Task: estimate the optB88-vdW//rev-vdW-DF2 result for adsorbed layer of C atoms on Al/Ru-terminated RuAl(110) (periodic surface cell of 1.01 square nanometres) (remark: not checked against measurements).
Answer: integral formation energy per adsorbate at 1.0 nm⁻², CH4(g)/H2(g) references 1.30 eV, integral formation energy per adsorbate at 3.9 nm⁻², CH4(g)/H2(g) references 1.24 eV, integral formation energy per adsorbate at 4.9 nm⁻², CH4(g)/H2(g) references 1.51 eV, integral formation energy per adsorbate at 5.9 nm⁻², CH4(g)/H2(g) references 1.71 eV, integral formation energy per adsorbate at 7.9 nm⁻², CH4(g)/H2(g) references 1.94 eV and integral formation energy per adsorbate at 8.9 nm⁻², CH4(g)/H2(g) references 2.10 eV

Task: estimate the RPBE//rev-vdW-DF2 result for the SiCl* adlayer on HfSi(210) (Si termination, b < c < a) (periodic surface cell of 1.07 square nanometres) (remark: not checked against measurements; at best metastable in rev-vdW-DF2).
Answer: adlayer formation energy per adsorbate at 1.9 nm⁻², from SiH4(g), HCl(g) and H2(g) -0.86 eV and adlayer formation energy per adsorbate at 2.8 nm⁻², from SiH4(g), HCl(g) and H2(g) -0.77 eV